formula & theory & remark & ΔE$_{diss}$(0 K) [eV] \\
\hline
HfCl$_{3}$ + Br channel of gas-phase HfCl$_{3}$Br dissociation & CCSD(T)//ωB97X-D3(BJ) & not checked against measurements & 4.50 \\
gas-phase dissociation AsCl2(NHtBu) → AsCl2 + NHtBu & B2GP-PLYP-D3(BJ)//ωB97X-D3(BJ) & not checked against measurements & 2.85 \\
the gas-phase dissociation La(NH2) → La + NH2 & CCSD(T)//ωB97X-D3(BJ) & not checked against measurements; spin-contaminated; an atom's spin-orbit lowering may be too small & 4.08 \\
gas-phase dissociation ZnMe(iPr) → Zn(iPr) + CH3 & ωB97M-V//ωB97X-D3(BJ) & not checked against measurements & 3.04 \\